First-principles data

| crystal | space group | case | method | remark | result |
|---|---|---|---|---|---|
| bare Ru(0001) | - | reaction RuCp2 → C10H9Ru* + H* (by C-H scission; RuCp2 = bis(cyclopentadienyl)ruthenium) at a full inhibitor layer of butanal (bound by butanal → C4H7O* + ½ H2; 3.8 per nm²), 1.57 nm² cell | r2SCAN+rVV10 | the inhibitors move aside, over an unknown barrier | transition-state C–H distance (reacting atoms) 1.66 Å; transition-state H–Ru distance (reacting atoms) 1.73 Å; transition-state C–Ru distance (reacting atoms) 2.16 Å |
| α-quartz SiO2 | P3221 | Al on Si's site next to a vacancy of O, in its lowest form at each charge | r2SCAN meta-GGA | not checked against measurements | min eig(P_ij), elastic dipole tensor, q = +1, E_F − E_VBM = 0 (positive for expansion) -4.3 eV; middle principal elastic dipole moment at charge +1, Fermi level at VBM (sign convention: positive expands the crystal) 1.7 eV; maximum eigenvalue of the elastic dipole tensor P_ij for q = +1 and E_F = E_VBM (positive = expansive) 6.3 eV |
| Pca2_1 ZrO₂:(Y,Ti) with 12.5% Y and 6.25% Ti on the cation sublattice and 3.12% charge-compensating V_O on the O sublattice | - | stress-free, one quasi-random Zr26Y4Ti2O62 cell | r2SCAN+rVV10 | the polar phase is strongly distorted | average Born effective charge of Y 4.03 e; average Born effective charge of Zr 5.33 e; average Born effective charge of Ti 4.91 e; average Born effective charge of O -2.65 e |
| Si substituting for Ni at the metastable form of the coincidence interface of Si-terminated NiSi2(111) with N-terminated TiN(111) | - | one antisite atom per 0.88 nm², matched at 7:12 surface cells, rotated by 10.9°, TiN strained by -2.8% and -2.8% | RPBE | the same calculation in r2SCAN missed its lab check; an idealized interface, with no sites tried inside the TiN; the clean interface may be only metastable; the conductor would break within itself first; the fracture surfaces are metastable | Rice–Wang strengthening energy per antisite atom on the TiN fracture surface (positive if strengthening, negative if embrittling) -0.78 eV |
| amorphous InGaZnO4 | - | In atom (neighbours O at 2.04, 2.14, 2.17 and 2.51 Å; H at 1.72 Å; nearest metal Zn at 3.09 Å; 1.72 Å from the defect) at an O vacancy holding one H (charge -1; as H on metal; the missing O was bonded to 2 In and 1 Zn; nearest metals In at 1.9 Å, Zn at 2.2 Å, In at 2.2 Å, Ga at 3.3 Å and Ga at 3.6 Å) | r2SCAN ΔSCF | not checked against measurements; a learned potential made the glass; it may ionize in a larger cell; metals trap two of the electrons, and in HSE06 such forms are almost never as stable as charge +1; includes a lasting rearrangement of the glass; without the cell's charged background, about 0.2 eV higher per unit of positive charge | ΔBE(In 3d) relative to the In mean in the defect-free film -0.35 eV |
| surface reaction Hf(NH₂)Cl₃_ads → Hf(NH)Cl₃_ads + H_ads on HfN(100), Hf/N termination | - | - | optB88-vdW//rev-vdW-DF2 | this method puts whole depositions too far uphill; the program warned about an electronic state | ΔE of reaction with adsorbates at infinite separation -0.38 eV |
| Mo in place of one Rh atom in the top plane of the stepped Rh(211) surface | - | - | RPBE on rescaled rev-vdW-DF2 geometries | the same calculation in rev-vdW-DF2 missed its lab check on pure metals | ΔE_sub (Mo from Mo(s), Rh to Rh(s)) -0.10 eV; segregation energy relative to the equivalent site 4.5 Å below the surface (negative if this site is favored) 0.72 eV |
| asymmetric 21.8° grain boundary (1 -5 3)/(1 -17 5) (Σ21) in CsCl-type NiAl | - | - | RPBE | not checked against measurements; may depend on the cell's size | γ_GB 1.11 J/m2 |
| Si | - | Mn substitutional (Mn_Si), charge +1, spin 1, about Td symmetry, nucleus: Si with 4 Si at 2.35 to 2.36 Å, 3.88 Å from the atom with the most spin, mean of 12 alike | r2SCAN on HSE06 geometries | may be spin-contaminated | spin density integrated over the atom's Voronoi cell -0.012 electrons |
| Pb substituting for Cu at the Σ5 (210)[001] symmetric tilt grain boundary in fcc Cu | - | one Pb atom per 0.14 nm² of boundary, pulled along its normal at 0 K with the lateral lattice held, 30-site bicrystal 3.6 Å across at its narrowest with boundaries 12 Å apart | r2SCAN meta-GGA | not checked against measurements | relative change in theoretical tensile strength from the clean GB -52.3 % |
| Al(CH₃)I* dissociation into AlI* and CH₃* on Mo(110) | - | - | r2SCAN+rVV10//rev-vdW-DF2 | this method puts whole depositions too far uphill; an adsorbate has partly split; a pose with a barely broken bond is lower | ΔE of reaction with adsorbates at infinite separation 0.08 eV |
| H-covered, 2×2-reconstructed In₀.₅Ga₀.₅P(001) surface | - | reaction Mg(C5H5)2(g) + H* → MgC5H5* + C5H6(g) (exchange with a surface group; the molecule's C atom bonds to the surface group's H atom, and the rest of the molecule stays on the surface) at a surface P atom, one H on each dimer, 1.28 nm² cell | r2SCAN+rVV10 | not checked against measurements; one random arrangement of the alloy | activation energy with respect to the adsorbed reactant 0.72 eV; saddle-point energy relative to the separated reactants -0.17 eV; reverse reaction barrier relative to the adsorbed product state 0.10 eV; max(E_j − E_i) over all states i and later states j of the reaction path, including the desorbed state 1.02 eV |
| Pbcn ZrO₂ (110) slab in vacuum (4 cation layers) | - | indexed on a 5.0 × 5.6 × 5.2 Å cell, with 3 H2O taken up on each face per 39 Å² cell | LDA on r2SCAN+rVV10 geometries | not checked against measurements; the Pbcn crystal isn't quite a minimum; it may have no barrier to the lower form; some molecules are loosely bound and turn easily; sensitive to the arrangement of H; only metastable | absolute vacuum-level difference between the two surfaces 0.00 eV |
| the reaction SiCl3F* → SiCl3* + F* on Si-terminated C49-TiSi2(021) (axes a < c < b) | - | - | rev-vdW-DF2 | not checked against measurements | ΔE of reaction with adsorbates at infinite separation -0.58 eV |
| gas-phase reaction SiH(NMe2)3 + HF → SiHF(NMe2)2 + HNMe2 | - | - | PBE0-D3(BJ) | not checked against measurements | 298 K reaction enthalpy -84.0 kJ mol⁻¹; entropy change of the reaction at 298 K and 1 bar 38 J/(mol K) |
| clean RuAl(110) surface | - | surface Ru atom (bonded to 6 Al and 4 Ru, and to C and Ru of the adsorbate; 0.1 Å above the adsorbate-free surface's top heavy atom) beside reacted RuCp2 (split into C10H9Ru (on Al and Ru) and H (on Ru)), coverage 1.00 per nm² | RPBE ΔSCF on r2SCAN+rVV10 geometries | its lab check passed, but had no case like this; its calibration, in a metal, may not carry over; other products may be lower | ruthenium 3d5/2 electron binding energy below the Fermi level after calibration against a single experimental peak 278.83 eV |
| heavily Al-doped Si₃Ge (P-4m2) with 6.25% substitution on the Ge sublattice (7.5×10²⁰ cm⁻³) | - | ordered alloy, periodic array of neutral dopants, at the undoped r2SCAN lattice, no spin-orbit coupling | HSE06 on r2SCAN geometries | not checked against measurements | ΔE_VBM (doped minus undoped, host cores aligned) 0.141 eV; Bloch spectral weight of the VB edge 97 %; atom-projected weight of Al at the valence band edge E_V 2.3 %; ΔE_CBM (doped minus undoped, host cores aligned) 0.075 eV; unfolded weight at the conduction band edge E_c 96 %; Al share of the CB edge 1.4 % |
| amorphous-phase In₂O₃ | - | O atom (bonded to 3 In; 3.63 Å from the defect) at interstitial H (charge +1; as a hydroxyl; nearest metals In at 2.6 Å, In at 2.6 Å, In at 2.6 Å, In at 3.1 Å and In at 3.5 Å) | r2SCAN meta-GGA | such values missed their lab check; a learned potential made the glass | nuclear quadrupole coupling constant C_Q of ¹⁷O 5.59 MHz; η_Q 0.54 |
| an N vacancy near the interface of Si4O5N2 on Si(001) | - | 4.1 Å into the amorphous Si4O5N2 from interface 1, at a site bonded to 3 Si | HSE06 hybrid DFT | one site in one model; the defect moves or rebonds away from this site | integrated spin density in charge state +1 0.00 μ_B; shortest Si–Si internuclear distance across the vacancy with defect charge q = +1 2.88 Å |
| Ag substituting for W in amorphous W₃₆Si₁₄N₅₀ | - | mean over sites | r2SCAN meta-GGA | not checked against measurements; a learned potential made the glass; some hops end in hardly any well; the glass settled further at some sites; sites were chosen for an easy hop of the host's atom | hopping barrier to a neighbouring vacant W site 0.49 eV |
| Zr atom adsorbed on the Al/Zr-terminated (111) surface of L1_2 Al₃Zr | - | ideal cut | r2SCAN + transition-state theory with r2SCAN vibrations | this method missed its lab check on pure metals' adatoms; its lowest form is Zr on Al's site plus Al adatom; uses lower magnetic states in which it wasn't relaxed | decimal logarithm of the defect diffusivity in cm²/s at 300 °C -7.6; log10 of the surface mass-transport diffusivity δD (cm³/s) at 100 °C, stoichiometric crystal -53.2; log10 of the surface mass-transport diffusivity δD (cm³/s) at 300 °C, stoichiometric crystal -37.7; log10 of the surface mass-transport diffusivity δD (cm³/s) at 400 °C, stoichiometric crystal -33.4 |
| the gas-phase ligand exchange Si(CH3)4 + BH3 → SiH(CH3)3 + BH2CH3 | - | - | transition-state theory with Eckart tunneling on CCSD(T)//ωB97X-D3(BJ) | not checked against measurements | common logarithm of the high-pressure limiting rate coefficient in cm³ molecule⁻¹ s⁻¹ at 100 °C -22.3; common logarithm of the high-pressure limiting rate coefficient in cm³ molecule⁻¹ s⁻¹ at 200 °C -20.4; common logarithm of the high-pressure limiting rate coefficient in cm³ molecule⁻¹ s⁻¹ at 300 °C -19.2; common logarithm of the high-pressure limiting rate coefficient in cm³ molecule⁻¹ s⁻¹ at 400 °C -18.3 |
| polar orthorhombic (Pca21) ZrO2 with Ca on 3.12% of the cation sites, compensating vacancies on 1.56% of the O sites and uncompensated vacancies on 3.12% of the O sites | - | stress-free, one quasi-random Zr31CaO61 cell, single domain, axis 1 the long one and 3 along the polarization as counted from fluorite | HSE06 hybrid DFT | not checked against measurements | piezoelectric coefficient e33 -1.38 C/m²; piezoelectric coefficient e31 -1.28 C/m²; piezoelectric coefficient e32 -1.49 C/m²; piezoelectric coefficient e15 -0.19 C/m²; piezoelectric coefficient e24 0.62 C/m² |
| wurtzite ZnO | P63mc | F on O's site next to a vacancy of Zn, charge +1, spin 1, about Cs symmetry, nucleus: F with 3 Zn at 2.05 to 2.06 Å, part of the defect, 3.61 Å from the atom with the most spin | r2SCAN on HSE06 geometries | - | spin density integrated over the atom's Voronoi cell 0.001 electrons |